First-principles data

Crystal, Space group, System, Theory, Remark, Result
cubic intermetallic HgGa7, "Fm-3m, #225", -, DFT-PBEsol, -, lowest optical phonon at the zone centre (negative if imaginary) 15.76 cm⁻¹
rhombohedral Cs3Ga3SbAs2H3, "R3, #146", -, PET-MAD-S 1.6 (machine-learned potential), -, volume 25.5 Å³/atom
monoclinic AlHBr, "C2/m, #12", using the InHBr cell parameters, DD-r2SCANH, -, calculated band gap 2.90 eV
rhombohedral Li2MgZnN2 (lithium magnesium zinc nitride), "R3m, #160", -, DFT (LDA), doubtful: it includes the strain energy of another functional's geometry, formation energy -0.68 eV/atom
trigonal Mg3Cd3SeTe5, "P3m1, #156", -, HSE12, -, calculated smallest direct gap 2.318 eV
monoclinic BiSc3Se6 (bismuth scandium selenide), "Pm, #6", -, r2SCAN+D3(BJ), -, volume 25.3 Å³/atom
cubic intermetallic RhSn2, "Fm-3m, #225", -, WC, -, density of states within about 0.2 eV of the Fermi level 0.396 states/eV per atom; mean Fermi velocity 8.291 10⁵ m/s
rhombohedral La6MoO12 (lanthanum molybdenum oxide), "R-3, #148", under biaxial strain of -0.75% in the (10-10) plane, MACE-MPA-0 (machine-learned potential), -, volume 16.1 Å³/atom